Computed values

- Ca₄Ce₃PuN₈ in R-3m: r²SCAN mean electron effective mass 27.00 m_e
- Sr2CdAsP in Cmc21: r²SCAN+rVV10 mean electron effective mass 0.18 m_e
- SrAg₂ZnF₈ in P-1: r²SCAN mean electron effective mass 11.00 m_e
- copper(II) bromide in C2/m: r²SCAN+rVV10 mean electron effective mass 1.30 m_e
- Pb₂MnAlO₂(BO₃)₂ in P2₁/c: r²SCAN+U mean electron effective mass 1.60 m_e
- Ba₂MgAsP in Cmc2₁: r²SCAN+rVV10 mean electron effective mass 0.46 m_e
- C₃H₆BiN₉O in P2₁/c: r²SCAN+rVV10 mean electron effective mass 2.70 m_e
- PbPtO₄ in C2/m: r²SCAN+rVV10 mean electron effective mass 0.91 m_e